First-principles data

MoTiSi(10-10) (P-62m), 17.8 Å film by GGA-PBEsol => surface energy per unit area 2.60 J/m²
Pt4RhV5(110) (P4/mmm), 7.6 Å film by HSE12s (remark: doubtful: it includes the strain energy of another functional's geometry) => surface energy per unit area 2.89 J/m²
Sn4Zn(110) (Ccce), 11.3 Å film by WC (remark: doubtful: it includes the strain energy of another functional's geometry) => surface energy per unit area 0.55 J/m²
Zn3Zr2Hf(110) (P4/mmm), 11.6 Å film by r²SCAN+rVV10 => surface energy per unit area 2.12 J/m²
zircon lutetium orthovanadate(100), 7.0 Å film by HSE => surface energy per unit area 0.55 J/m²
GaMg2(10-10) (R32), 9.2 Å film by AM05 (remark: doubtful: it includes the strain energy of another functional's geometry) => surface energy per unit area 0.84 J/m²
CaBa2B2S6(100) (C2/m), 14.9 Å film by MS2 (remark: doubtful: it includes the strain energy of another functional's geometry) => surface energy per unit area 0.49 J/m²
ordered Ta0.5Nb0.5C(11-20) (R3m), 6.2 Å film by HSE (remark: doubtful: it includes the strain energy of another functional's geometry) => surface energy per unit area 3.53 J/m²